MS-PBEl gives orthorhombic Sn2MoReW2 in Cmcm (remark: doubtful: it includes the strain energy of another functional's geometry) an E_mix (ref. WMoSn and WReSn, both I4/mmm) of -13.90 meV/atom.